Calculated properties

reaction Ir(hfac)(CO)2* → Ir(hfac)(CO)* + CO* on Ir(211) precovered with 5.5 CH3 per nm², 1.82 nm² cell, hfac: hexafluoroacetylacetonate by harmonic transition-state theory on optB88-vdW//rev-vdW-DF2 (remark: the same calculation in rev-vdW-DF2 missed its lab check on clean surfaces' barriers; the saddle has no imaginary mode on a rigid slab; may be too fast, as any rise to the separated fragments isn't counted) → log10 of the forward rate coefficient in s⁻¹ at 200 °C 12.6, log10 of the forward rate coefficient in s⁻¹ at 300 °C 12.6, log10 of the forward rate coefficient in s⁻¹ at 400 °C 12.5, log10 γ (reaction probability per gas-phase collision with the surface, no blocking by the layer, 300 °C) 0.0
*N2H4 → *NH2NH + *H on C6H6*-precovered Mo(321), 1.2 C6H6* nm⁻², 1.67 nm² cell by harmonic transition-state theory on rev-vdW-DF2 (remark: this method missed its lab check on clean surfaces' barriers) → log10 of the forward rate coefficient in s⁻¹ at 200 °C 9.2, log10 of the forward rate coefficient in s⁻¹ at 300 °C 9.8, log10 of the forward rate coefficient in s⁻¹ at 400 °C 10.3, log10 kb (s⁻¹ per site, unit coverages) at 300 °C -1.5
reaction H2* → 2 H* on Si-terminated CoSi2(111) precovered with 10.8 H per nm², 1.12 nm² cell by harmonic transition-state theory on r²SCAN+rVV10//rev-vdW-DF2 (remark: the same calculation in rev-vdW-DF2 missed its lab check on clean surfaces' barriers) → log10 of the forward rate coefficient in s⁻¹ at 200 °C 1.9, log10 of the forward rate coefficient in s⁻¹ at 300 °C 3.2, log10 of the forward rate coefficient in s⁻¹ at 400 °C 4.2, log10 kb (s⁻¹ per site, unit coverages) at 300 °C 1.2, log10 γ (reaction probability per gas-phase collision with the surface, no blocking by the layer, 300 °C) -8.6
elementary step Rh(CH2CHCH2)3* + O* → Rh(CH2CHCH2)2(CH2CHCH)* + OH* on Rh(100) by harmonic transition-state theory on r²SCAN+rVV10//rev-vdW-DF2 (remark: the same calculation in rev-vdW-DF2 missed its lab check on barriers; a bond is so stretched that an adsorbate may be little more than its pieces; the barrier may be far too high, as the path may not begin at the reactant's lowest pose) → log10 of the site-normalized forward rate constant in s⁻¹ at unit coverages, 200 °C 2.3, log10 of the site-normalized forward rate constant in s⁻¹ at unit coverages, 300 °C 4.0, log10 of the site-normalized forward rate constant in s⁻¹ at unit coverages, 400 °C 5.2, log10 kb (s⁻¹ per site, unit coverages) at 300 °C -0.8
reaction Cu(hfac)(cod)* → Cu(cyclo[CCH2CH2CHCHCH2CH2CH])(hfac)* + H* on Al-terminated θ-CuAl2(001) precovered with 15.9 Al per nm², 1.83 nm² cell, cod: 1,5-cyclooctadiene, hfac: hexafluoroacetylacetonate by harmonic transition-state theory on RPBE//rev-vdW-DF2 (remark: the surface itself rearranges; may be too fast, as any rise to the separated fragments isn't counted) → log10 of the forward rate coefficient in s⁻¹ at 200 °C -6.2, log10 of the forward rate coefficient in s⁻¹ at 300 °C -3.0, log10 of the forward rate coefficient in s⁻¹ at 400 °C -0.7, log10 of the reactive sticking probability at 300 °C -14.6
elementary step Mo(PF3)6* → Mo(PF3)5* + PF3* on the Si-terminated tetragonal MoSi2(112) slab bearing 1.2 N(CH3)2 species per nm², 1.65 nm² cell by harmonic transition-state theory on optB88-vdW//rev-vdW-DF2 (remark: the same calculation in rev-vdW-DF2 missed its lab check on clean surfaces' barriers; may be too fast, as any rise to the separated fragments isn't counted) → log10 of the forward rate coefficient in s⁻¹ at 200 °C 0.7, log10 of the forward rate coefficient in s⁻¹ at 300 °C 2.9, log10 of the forward rate coefficient in s⁻¹ at 400 °C 4.4, log10 γ (reaction probability per gas-phase collision with the surface, no blocking by the layer, 300 °C) -7.7
decomposition CH3OH* → CH3* + OH* at 1.3 PhEt nm⁻² precoverage on Ru(0001), 1.59 nm² cell, PhEt: ethylbenzene by harmonic transition-state theory on optB88-vdW//rev-vdW-DF2 (remark: the same calculation in rev-vdW-DF2 missed its lab check on clean surfaces' barriers; only an estimate, as no saddle converged) → log10 of the forward rate coefficient in s⁻¹ at 200 °C 1.2, log10 of the forward rate coefficient in s⁻¹ at 300 °C 3.1, log10 of the forward rate coefficient in s⁻¹ at 400 °C 4.4, log10 kb (s⁻¹ per site, unit coverages) at 300 °C -3.9, log10 γ (reaction probability per gas-phase collision with the surface, no blocking by the layer, 300 °C) -7.7
surface reaction HCHO* → HCO* + H* over η2-CuAl(001) (Al/Cu termination, b < c < a setting) by harmonic transition-state theory on optB88-vdW//rev-vdW-DF2 (remark: the same calculation in rev-vdW-DF2 missed its lab check on barriers) → log10 of the forward rate coefficient in s⁻¹ at 200 °C 5.3, log10 of the forward rate coefficient in s⁻¹ at 300 °C 6.7, log10 of the forward rate coefficient in s⁻¹ at 400 °C 7.6, log10 kb (s⁻¹ per site, unit coverages) at 300 °C 11.1, log10 of the reactive sticking probability at 300 °C 0.0
the reaction HfNF3* + H* → HfNF2* + HF* on Hf/N-terminated HfN(100) by harmonic transition-state theory on optB88-vdW//rev-vdW-DF2 (remark: the same calculation in rev-vdW-DF2 missed its lab check on barriers; a much lower path may exist; the saddle is mainly another motion than the bond's breaking; a reactant or product has no intact minimum) → log10 of the site-normalized forward rate constant in s⁻¹ at unit coverages, 200 °C -23.6, log10 of the site-normalized forward rate constant in s⁻¹ at unit coverages, 300 °C -16.9, log10 of the site-normalized forward rate constant in s⁻¹ at unit coverages, 400 °C -12.2
dissociation of H from adsorbed AlH2(N(CH3)3), leaving AlH(N(CH3)3)* with H* also adsorbed, on the Al-terminated (10-11) facet of Ni2Al3 by harmonic transition-state theory on RPBE//rev-vdW-DF2 → log10 of the forward rate coefficient in s⁻¹ at 200 °C 10.4, log10 of the forward rate coefficient in s⁻¹ at 300 °C 10.9, log10 of the forward rate coefficient in s⁻¹ at 400 °C 11.3, log10 kb (s⁻¹ per site, unit coverages) at 300 °C 7.9